DFT results

compound; symmetry; case; theory; remark; result
IrNi2Sb6 (11-20) surface; P-31m; 13.3 Å thick film; vdW-DF-cx; -; density of electronic states g(E) within roughly 0.2 eV on either side of the Fermi level 0.458 states/eV per atom
TaSn3SSe7; Pm; freestanding sheet, 2L; r2SCAN+D3(BJ); -; density of electronic states g(E) within roughly 0.2 eV on either side of the Fermi level 0.147 states/eV per atom
Y3PdAg2; P-3m1; -; DFT-HSE06; -; density of electronic states g(E) within roughly 0.2 eV on either side of the Fermi level 0.528 states/eV per atom
ZrNi5Al4; P4/mmm; -; DFT-r2SCAN; -; density of electronic states g(E) within roughly 0.2 eV on either side of the Fermi level 0.585 states/eV per atom
Gd2Au2Sn; P4/mbm; -; MS0; -; "density of electronic states g(E) within roughly 0.2 eV on either side of the Fermi level 0.460 states/eV per atom; spin polarization near EF -4.80 %; largest atomic spin magnetic moment 6.921 Bohr magnetons"
Ir2CoZn (110) surface; P4mm; 3.8 Å thick film; DFT-r2SCAN; -; "density of electronic states g(E) within roughly 0.2 eV on either side of the Fermi level 0.915 states/eV per atom; spin polarization near EF -4.04 %; largest atomic spin magnetic moment 1.916 Bohr magnetons"
Ti3Co2Cu (10-10) surface; P-3m1; 3.6 Å thick film; DFT-PBEsol; -; "density of electronic states g(E) within roughly 0.2 eV on either side of the Fermi level 1.185 states/eV per atom; largest atomic spin magnetic moment 0.000 Bohr magnetons"
Hf2TiAl3 (10-10) surface; P63/mmc; 13.9 Å thick film; HLE17; -; density of electronic states g(E) within roughly 0.2 eV on either side of the Fermi level 1.057 states/eV per atom
CaZnIn (10-10) surface; P-62m; 18.8 Å thick film; vdW-DF2; -; density of electronic states g(E) within roughly 0.2 eV on either side of the Fermi level 0.639 states/eV per atom
ZrNbN (100) surface; P4/nmm; 4.9 Å thick film; DFT-HSE06; doubtful; density of electronic states g(E) within roughly 0.2 eV on either side of the Fermi level 0.442 states/eV per atom
HfNbNiSi2 (010) surface; C2/m; 3.8 Å thick film; N12; -; density of electronic states g(E) within roughly 0.2 eV on either side of the Fermi level 0.668 states/eV per atom
Ca2W2N5; C2/m; -; vdW-DF3-opt2; -; density of electronic states g(E) within roughly 0.2 eV on either side of the Fermi level 0.191 states/eV per atom